Calculated properties

Q: What does r2SCAN+rVV10 give for the etch step (*O)3Si(NH2) + HCl(g) → (*O)3SiCl + NH3(g) (HCl replacing NH2) on low-cristobalite SiO2(101) with 4.9 NH2 per square nanometre (1.63 nm² surface cell) (remark: this method missed its lab check on barriers; a higher saddle may lie on the way; a lower path may exist; the saddle covers only a later part of the step; the saddle covers only part of the step; the surface is metastable, as it has a lower form)?
A: The reverse barrier from the adsorbed products is 1.00 eV.